Simulation summary

| crystal | space group | system | functional | transition level above valence band (+2/0) [eV] | transition level below conduction band (+2/0) [eV] | transition level above valence band (0/-2) [eV] | transition level below conduction band (0/-2) [eV] |
|---|---|---|---|---|---|---|---|
| θ-Al2O3 | C2/m | F on O's site next to interstitial H | HSE06 | 3.63 | 2.93 | 6.54 | 0.03 |